r2SCAN+rVV10 predicts that polar Pca2₁ Hf0.5Zr0.5O2 with cation-site Al and anion-site H fractions of 3.12% and 1.56% respectively (zero pressure, single Zr16Hf15AlO63H SQS realization, lowest switching path found with all atoms free to move independently, 32 f.u.) (remark: not checked against measurements) has an energy barrier for polarization reversal of 48.1 meV per formula unit.